DFT results

When Ni9Ti2Hf in P63/mmc (double counting: fixed, bands: pbesol, kelvin: 600) is calculated with PBEsol+DMFT at 600 K with a fixed double counting, paramagnetic, the paramagnet's gap by DMFT is 0.0 eV, the mass enhancement by DMFT is 1.24, the electronic heat capacity coefficient γ by DMFT, per formula unit is 12.2 mJ/(mol K²), the paramagnet's largest lasting local moment along one axis by DMFT is 0.06 μB and the largest instantaneous local moment along one axis by DMFT is 1.61 μB.